{"compound": "VMo2Cr", "space_group": "P4/mmm, tetragonal", "method": "r²SCAN", "nearest neighbours (Mo–Cr) [Å]": 2.62, "nearest neighbours (V–Mo) [Å]": 2.62}